Calculations on the reaction OH* → O* + H* (decomposition of an adsorbed fragment; the group's H moves to a surface Si atom that is two bonds from its site, and its O atom bonds to a surface Si atom that is bonded to its site) at the two atoms of one dimer (Si-OH and Si-H) on otherwise clean silicon (001)-(2×1) surface (surface supercell of 2.36 nm²) with transition-state theory on HSE06-D3(BJ)//r²SCAN+rVV10 (remark: r2SCAN+rVV10 missed its lab check on barriers; a spin crossing wasn't calculated; its electronic state is in doubt) yield a common logarithm of the rate constant in s⁻¹ for going from the path's initial state over the barrier at 400 °C of -0.8, a common logarithm of the rate constant in s⁻¹ for going from the path's initial state over the barrier at 600 °C of 2.2, a common logarithm of the rate constant in s⁻¹ for going from the path's initial state over the barrier at 800 °C of 4.2 and a common logarithm of the rate constant in s⁻¹ for going from the path's initial state over the barrier at 1000 °C of 5.5.